Computed values

## MnFePtNi intermetallic (Pmmm), at 3 GPa
TPSS results
V/N: 12 Å³ per atom

## Y2Cr2C3 (C2/m)
DFT-r2SCAN results
V/N: 13 Å³ per atom